Simulation summary

Compound, Space group, Case, Method, Calculated bandgap [eV]
trigonal La2YLuO6, "P3m1, #156", "+1% strain along [0001], no Poisson relaxation", AM05, 3.99